Calculated properties

r²SCAN run on In-Zn-O in the amorphous phase (In:Zn at. ratio 1:3), Zn atom (bonded to 4 O; 3.37 Å from the defect) at interstitial H (charge +1; as a hydroxyl; nearest metals Zn at 2.4 Å, In at 2.5 Å, Zn at 2.5 Å, In at 2.6 Å and Zn at 3.0 Å) (remark: not checked against measurements; a learned potential made the glass; without the cell's charged background, about 0.2 eV higher per unit of positive charge; with the core hole its sign may differ) finished: Zn 1s XPS binding energy shift (initial-state approximation) referenced to the mean of all Zn sites in the defect-free film = 0.47 eV, defect-induced initial-state shift in the Zn 1s binding energy of the same atom = 0.01 eV
HSE run on 4H-SiC (P63mc), Si on C's site next to interstitial H, on the hexagonal site of C, net spin 1 μB at charge 0 and 0 μB at charge -1, in a metastable form at charge -1 (remark: one charge is never the lowest (negative U); such values missed their lab check) finished: Franck–Condon shift d_FC in charge state 0, from the geometry of charge state -1 = 0.81 eV, HR factor, q = 0, starting at the q = -1 geometry = 9.8, effective phonon energy ħΩ in charge state 0, along the 0/-1 configuration coordinate = 80 meV, Franck–Condon shift d_FC in charge state -1, from the geometry of charge state 0 = 0.79 eV, HR factor, q = -1, starting at the q = 0 geometry = 9.8, effective phonon energy ħΩ in charge state -1, along the 0/-1 configuration coordinate = 77 meV